Calculations on the reaction Si-Si + HCl → Si-Cl + H-Si of one molecule with one Si-Si bond in SiN:H (Si-rich, amorphous, H content 13 at.%, model Si₅₂N₅₆H₁₆) (local environment of one typical 2.41 Å bond: 1 H, 2 N and 1 Si around the attacked Si, 3 N and 1 Si around the departing Si, with angles of 107°, 110° and 111° to the bond at the latter) with PBE0-D3(BJ) on r2SCAN+rVV10 geometries (remark: not checked against measurements; the glass is a bond-switching model) yield a pre-reaction complex (PRC) formation energy from the free gas molecule and the empty glass host of 1.40 eV.
Calculations on Pca2₁ HfO₂ with Sc on 3.12% and V on 3.12% of the cation sites (σ = 0, single SQS configuration, Hf₃₀ScVO₆₄) with r2SCAN+rVV10 yield an average Bader charge per Sc atom of 2.13 e, an average Bader charge per Hf atom of 2.73 e, an average Bader charge per V atom of 2.36 e and an average Bader charge per O atom of -1.35 e.
Calculations on a defect pair of substitutional Y on the Hf site and a F interstitial defect in monoclinic HfO₂ in P2₁/c (ground-state structure at each charge state q) with HSE (remark: not checked against measurements) yield a formation energy change ΔE_form at the VBM for defect charge -2 and a -1.5% hydrostatic change in cell volume of 214 meV, a formation energy change ΔE_form at the VBM for defect charge -2 and a +1.5% hydrostatic change in cell volume of -169 meV, a formation enthalpy change of the defect in charge state -2 with -2% equibiaxial strain in the (001) plane, Fermi energy at the valence-band edge of 377 meV, a formation enthalpy change of the defect in charge state -2 with +2% equibiaxial strain in the (001) plane, Fermi energy at the valence-band edge of -278 meV, a strain-induced shift in formation energy for charge state q = -2 with E_F at the valence band maximum, uniaxial stress along [100], ε = -1% of 82 meV and a strain-induced shift in formation energy for charge state q = -2 with E_F at the valence band maximum, uniaxial stress along [100], ε = +1% of -79 meV.
With ωB97M-V//r2SCAN+rVV10, we obtain for the ligand transfer O* + SOBr2 → O-SOBr* + Br*, which hands Br to a top Zn atom (originally bonded to 3 O) on bare wurtzite ZnO(10-10) (1.34 nm² cell) (remark: not checked against measurements; other bonds change too) a ΔE_rxn (separated reactants → product) of -3.33 eV.
With HSE, we obtain for a defect pair of a Si-on-Hf antisite and substitutional Y on the Hf site in hafnon (HfO₄Si) (charge 0, spin 1/2, about Cs symmetry, nucleus: Si with 4 O at 1.59 to 1.65 Å, 3.1 Å from the atom with the most spin) (remark: a lower, rearranged state exists; the isotropic part lacks core polarization) an eigenvalue of A(²⁹Si) closest to zero of 0.63 MHz, an intermediate-magnitude principal value of the ²⁹Si hyperfine tensor of 1.65 MHz and a largest-magnitude principal component of A(²⁹Si) of 1.83 MHz.
Calculations on RuCl2(CO)3 adsorbed on Ru(0001) precovered with 13.2 Al per nm² (1.59 nm² cell) with RPBE//rev-vdW-DF2 (remark: the same calculation in rev-vdW-DF2 missed its lab check on clean surfaces; an adsorbed state may be short-lived; it may split as it lands; the search may have missed a lower arrangement of the layer; the clean surface's cell may differ in width) yield a weakening of adsorption relative to the clean surface (positive if weaker) of 0.57 eV.
With r2SCAN + transition-state theory with a kT/h prefactor, we obtain for a Ga dangling bond (backed by three N) near the interface of SiO2 on the polar faces of GaN (0.7 Å into the GaN from interface 1, the Ga face, (0001), of GaN against SiO2, total charge 0, reaction: among the atoms of Ga-H + H′2, a step that breaks Ga-O, Ga-H and H-H and forms Ga-H and H-H) (remark: one path at one site in one model; a more direct path may be much lower; the products have a lower arrangement; not checked against measurements) a zero-point-corrected log10 of the reverse reaction rate in s⁻¹ at 125 °C of 10.6 and a zero-point-corrected log10 of the reverse reaction rate in s⁻¹ at 400 °C of 11.8.
Calculations on the band of the scissor of SH2 bonded to Zn (3 modes per cell) at the reacting site before the step S-H* + SiMe3(NMe2) → S-SiMe3* + HNMe2 on zincblende ZnS(110) surface with one H₂S adsorbed per surface Zn atom and 1/3 of the molecules dissociated to SH + H (supercell cross-section 1.2 nm²) with GGA-PBEsol (remark: not checked against measurements; rough, from few k-points) yield an infrared band strength per cell, summed over the two in-plane axes of 370 km/mol.
With rev-vdW-DF2, we obtain for the band of the C-H stretch of CH2 bonded to C and N (mixed with the antisymmetric C-H stretch of CH2 bonded to two C; the highest in wavenumber of 3 such; one mode per cell) at the reacting site after the step O-H* + SiMe3(NC4H8) → O-SiMe2(NC4H8)* + CH4 on α-cristobalite SiO2(101) with 4.9 single silanols per nm² (1.6 nm² cell) (remark: such values missed their lab check in r2SCAN+rVV10; the product may have lower forms) a harmonic normal-mode frequency of 3034 cm⁻¹.
With HSE, we obtain for a silicon vacancy (V_Si) in the vicinity of the Si(001)-Si₂N₂O interface (2.1 Å into the Si from interface 2, Si coordination 4) (remark: one site in one model; shallow levels aren't counted) a thermodynamically stable charge state with the Fermi level at the Si valence band maximum of 1 e and an equilibrium charge state at E_F = E_C in Si of 0.00 e.
Calculations on the reaction O-H* + Ti(NMe2)4 → O-Ti(NMe2)3* + HNMe2 (first ligand exchange) on AlN(10-10), with one OH on each top Al and one H on each top N (0.93 nm² cell) with r2SCAN+rVV10 yield a d(H–N) at the TS (bond formed) of 1.32 angstrom, a d(Ti–O) at the TS (bond formed) of 2.23 angstrom, a TS bond length of the O–H bond that is cleaved of 1.18 angstrom, a TS bond length of the Ti–N bond that is cleaved of 2.11 angstrom and a lower bound on ν_imag at the transition state of 596 cm⁻¹.
Calculations on Co on C's site in 3C-SiC in F-43m (charge +2, 1 unpaired electron, Co relaxed off the site, like an interstitial beside a vacancy) with r²SCAN yield a d(Co–C) for the 2 closest C neighboring Co or its starting site of 2.11 angstrom, a shortest Co–Si distance among the neighbors of Co and of its initial site of 2.14 angstrom, a d(Co–Si) for the 2nd–3rd closest Si neighboring Co or its starting site of 2.14 angstrom, a Co–C distance for the 3rd nearest C atom among the neighbors of Co and of its initial site of 2.15 angstrom and a Co–Si distance (4th nearest Si among the neighbors of Co and of its original site) of 3.34 angstrom.
With r2SCAN+rVV10, we obtain for HfO₂:Gd (Pca2₁, 6.25% cation-site substitution, 1.56% of O sites vacant for charge balance) (ε = +1% (biaxial), (111) film, Hf₃₀Gd₂O₆₃ SQS supercell, uniform P reversal, oxygen moving across the cation planes via a Pbcm structure) an anion switching displacement relative to the cations (mean) of 0.721 angstrom and a Z* of an anion averaged over its travel of -2.04 e.
Calculations on an individual Mo adatom at the Zr(0001) B-step with triangular microfacets with r2SCAN+rVV10 (remark: this method missed its lab check on metal adatoms; the adatom is metastable, as it's lower once it enters or rearranges the surface; the slab's magnetism may be an artefact) yield an adsorption energy at the step foot, relative to the free atom (negative = bound) of -5.015 eV.
Calculations on an O atom (bonded to 2 Si at 1.61 to 1.63 Å with an angle of 158°; 2.5 Å from the defect's centre; 0.6 Å into the amorphous Si4O5N2 from the interface) at a regular Si-Si bond with added F (charge +1; 0.9 Å into the Si from the interface) in a stack of Si₄O₅N₂/Si(001) with PBEsol ΔSCF on HSE06 geometries (remark: atoms' shifts narrowly missed their lab check; one small model of the interface) yield a XPS binding-energy shift of O 1s from the same atom's defect-free value of 0.63 eV, an initial-state contribution to the O 1s core-level shift relative to the same atom without the defect of 0.55 eV and a final-state component of the O 1s CLS vs. the same atom in the defect-free cell of 0.08 eV.
Calculations on a Ga atom (neighbours O at 1.84, 1.86 and 1.88 Å; nearest metal Ga at 3.01 Å; 2.94 Å from the defect) with the most spin in its sphere at an O vacancy holding one H (charge 0; as H on metal; the missing O was bonded to 1 In and 2 Ga; nearest metals Ga at 1.8 Å, In at 2.2 Å, Ga at 2.3 Å, Ga at 3.3 Å and Ga at 3.7 Å) in amorphous oxide of In and Ga in the atomic ratio 1:2 with HSE06 on r2SCAN geometries (remark: a learned potential made the glass; this form is never the stable one in HSE06) yield a spin-up minus spin-down s-electron count in the atomic PAW sphere of 0.133 electrons, an atomic p spin population (PAW sphere) of 0.124 electrons and a n_d↑ − n_d↓ in the atom's PAW sphere of 0.004 electrons.
With LAK on r2SCAN geometries, we obtain for a Ga atom (bonded to 4 O; 3.44 Å from the defect) (the lower in coupling of 2 such) at an O vacancy with one H 2.2 Å away (charge -1; as H on metal; the missing O was bonded to 3 Ga; the metals nearest to the vacant site are Ga at 1.5 Å, Ga at 1.6 Å, Ga at 2.2 Å, In at 3.2 Å and Ga at 3.4 Å) in amorphous oxide of In and Ga in the atomic ratio 1:5 (remark: such values missed their lab check; a learned potential made the glass; metals trap two of the electrons, and in HSE06 such forms are almost never as stable as charge +1; the sign means little, as η is near 1) a quadrupole interaction constant C_Q of the ⁷¹Ga nucleus of -8.5 MHz.
With HSE, we obtain for B on N's site in BN in F-43m (charge -1, spin 1/2, about C3v symmetry, nucleus: N with 4 B at 1.56 Å, 5.04 Å from the atom with the most spin, mean of 3 alike) a ¹⁴N A-tensor eigenvalue of smallest magnitude of 0.65 MHz, a principal component of A(¹⁴N) with the second-largest magnitude of 0.68 MHz, a principal ¹⁴N hyperfine coupling constant of largest magnitude of 1.35 MHz and a core-polarization correction to the ¹⁴N Fermi-contact hyperfine coupling of -0.18 MHz.
Calculations on an O atom (bonded to 3 In; 3.42 Å from the defect) at interstitial H (charge -1; as a hydroxyl; nearest metals Ga at 2.7 Å, Ga at 2.7 Å, In at 2.8 Å, In at 2.8 Å and Ga at 3.2 Å) in amorphous oxide of In and Ga in the atomic ratio 3:1 with LAK on r2SCAN geometries (remark: such values missed their lab check; a learned potential made the glass; metals trap two of the electrons, and in HSE06 such forms are almost never as stable as charge +1; includes a lasting rearrangement of the glass) yield a ¹⁷O C_Q of 3.98 MHz.
With r²SCAN, we obtain for an O atom (bonded to 1 Ga and 2 Zn; 3.59 Å from the defect) at interstitial H (charge -1; as a hydroxyl; nearest metals Zn at 2.3 Å, Zn at 2.4 Å, Ga at 2.6 Å, In at 2.6 Å and In at 3.0 Å) in amorphous In-Ga-Zn oxide (In:Ga:Zn = 1:3:2) (remark: such values missed their lab check; a learned potential made the glass; metals trap two of the electrons, and in HSE06 such forms are almost never as stable as charge +1) a ¹⁷O C_Q of 5.26 MHz and a η_Q of 0.46.
With PBEsol on rescaled r2SCAN geometries, we obtain for carbon trapped by the aluminum vacancy in trigonal Al₃Ni₂ in P3̄m1 (lowest in energy of the symmetry-distinct Al sites) (remark: not checked against measurements) a log10 of the vacancy-to-host-atom ratio at which half of the carbon is trapped at 100 °C of -24.0, a log10 of the vacancy-to-host-atom ratio at which half of the carbon is trapped at 400 °C of -13.6 and a log10 of the vacancy-to-host-atom ratio at which half of the carbon is trapped at 800 °C of -8.7.
Calculations on the reaction Al(hfac)I2* → Al(hfac)I* + I* on Al/Cu-terminated η2-CuAl(001) (axes b < c < a) (hfac: hexafluoroacetylacetonate) with RPBE//rev-vdW-DF2 (remark: this method puts whole depositions too far uphill) yield a reaction energy with each species adsorbed separately of -0.95 eV.
Calculations on a Ta interstitial defect in beta-N₄Si₃ (total spin moment of 0 μB in the -1 charge state and 1 μB in the -2 charge state, with a metastable structure in the -1 charge state) with HSE (remark: one charge is never the lowest (negative U); a lower electronic state was found; the same atoms are lower as another defect; such values missed their lab check) yield a PL band width W(0 K) for electron capture by the -1 state of 0.48 eV and a spectral width of the emission at T = 0 K (h⁺ capture, initial q = -2) of 0.49 eV.
Calculations on a Ga atom (bonded to 4 O; 3.95 Å from the defect) at interstitial H (charge -1; as a hydroxyl; nearest metals Ga at 2.3 Å, Ga at 2.4 Å, Ga at 2.6 Å, Ga at 2.7 Å and Zn at 3.1 Å) in amorphous Ga-Zn oxide (Ga:Zn = 5:1) with LAK on r2SCAN geometries (remark: such values missed their lab check; a learned potential made the glass; metals trap two of the electrons) yield a quadrupole interaction constant C_Q of the ⁷¹Ga nucleus of 13.0 MHz.
With HSE, we obtain for an O vacancy with added H near the interface of orthorhombic Hf0.5Zr0.5O2(100) on amorphous SiO2 (1.8 Å into the orthorhombic Hf0.5Zr0.5O2 from interface 1) (remark: one site in one model; the passivant doesn't stay bonded at the defect; its depth differs with its charge) a net spin polarization N↑ − N↓ in charge state +3 of 0.00 μ_B, a shortest bond distance from the H atom, to a neighbouring O, charge state +3 of 0.971 angstrom and an IAO charge of the H atom, charge state +3 of 0.41 e.
Calculations on a vacuum-separated Hf₀.₅Zr₀.₅O₂ (001) slab containing 6 cation planes and constructed from the non-centrosymmetric orthorhombic structure (space group Pca2_1) (P ∥ c, Hf/Zr layer-ordered, 1×2 supercell, passivated by 2 OH⁻ on the +P face and 2 H⁺ on the −P face, 1 Ba_Hf + 1 V_O per 53 Å², dopants in the top cation layer of the +P face) with r2SCAN+rVV10 (remark: not checked against measurements; includes a lasting rearrangement of the host) yield a mean Δ bond vector, doped vs undoped, cation layer 1 from the positive end of the polarization of 0.67 angstrom, a mean Δ bond vector, doped vs undoped, cation layer 2 from the positive end of the polarization of 0.22 angstrom, a mean Δ bond vector, doped vs undoped, cation layer 3 from the positive end of the polarization of 0.07 angstrom, a mean Δ bond vector, doped vs undoped, cation layer 4 from the positive end of the polarization of 0.03 angstrom, a mean Δ bond vector, doped vs undoped, cation layer 5 from the positive end of the polarization of 0.01 angstrom and a mean Δ bond vector, doped vs undoped, cation layer 6 from the positive end of the polarization of 0.00 angstrom.
Calculations on Cl interstitial in amorphous In-Zn-O (In:Zn = 2:1) (relative to ½Cl₂ with E_F at the conduction band minimum, for a site whose q = -1 configuration is chloride, Cl bridging Zn at 2.23 Å and In at 2.79 Å) with r²SCAN (remark: a learned potential made the glass; not checked against measurements; one site in one model) yield an energy of formation for charge state -1 of -0.52 eV.
With r2SCAN on r2SCAN+rVV10 geometries, we obtain for a C atom (in C4MoO4; bonded to O and Mo, and to 3 Ti of the surface; one of 3 alike) of reacted Mo(CO)6 (split into C4MoO4 (on Ti), C (on Ti), O (on Ti) and CO (on Ti)) on adsorbate-free Ti(0001) (surface concentration Γ = 0.84 nm⁻²) (remark: other products may be lower) a ground-state Bader charge of C of -0.54 e, a QTAIM charge of C in the presence of the core hole, including the hole's charge of -0.85 e, a Bader electrons gained by the adsorbate upon core-hole creation (overestimates the charge transfer) of 0.95 and a range of initial-state C 1s core-level shifts among like atoms (max − min) of 0.50 eV.
With HSE, we obtain for O_i near the SiO₂/Si₀.₇₅Ge₀.₂₅(110) interface, Si₀.₇₅Ge₀.₂₅ coherently strained to Si (0.3 Å into the Si₀.₇₅Ge₀.₂₅ from interface 1, 2 Si neighbours at charge 0, 2 Si at charge -2) (remark: one site in one model; its rebonding leaves an atom further out short of a bond; this method missed its lab check) an isotropic 29Si hyperfine splitting constant of the atom bearing the most spin density, in the -1 charge state of -121.5 MHz.
With r2SCAN ΔSCF on HSE06 geometries, we obtain for a Si atom (bonded to 3 Si at 2.37 to 2.48 Å; 2.1 Å from the defect's centre; 8.6 Å into the Si from the interface) at a Si vacancy (charge +1; spin moment 1 μB; 7.6 Å into the Si from the interface) in a stack of SiO2 on Si(001) under 1.5% biaxial tension (remark: atoms' shifts narrowly missed their lab check; one small model of the interface; the mean of any spin-split line; the frozen core made Si's shifts 12% too large in test molecules) a XPS binding-energy shift of Si 2p from the same atom's defect-free value of 0.45 eV.
Calculations on substitutional Hf on the Al site in θ-Al₂O₃ in C2/m (charge 0, spin 1/2, on the Al site with 6 O at a mean 1.93 Å, about Cs symmetry, nucleus: O with 2 Al at 1.76 to 1.81 Å and 1 Hf at 2.04 Å, 2.04 Å from the atom with the most spin, mean of 2 alike) with HSE yield an isotropic hyperfine parameter a for ¹⁷O of -27.8 MHz, an anisotropic ¹⁷O hyperfine coupling constant b (A∥ = a + 2b) of -8.19 MHz, a quadrupolar coupling constant χ of oxygen-17 of -1.39 MHz, a quadrupolar asymmetry parameter η_Q of 0.39, a spin density integrated over the atom's Voronoi cell of 0.078 electrons and a site-projected net spin of s character (PAW sphere) of 0.003 electrons.
With ωB97M-V//r2SCAN+rVV10, we obtain for the reaction YH2* + F* → Y vacancy + YH2F(g) at a top Y atom (originally bonded to 3 O and 3 F) on F-covered bixbyite Y₂O₃(111) with 3.1 F atoms per nm² (1.94 nm^2 surface supercell) (remark: not checked against measurements) an etch product desorption energy of 8.91 eV.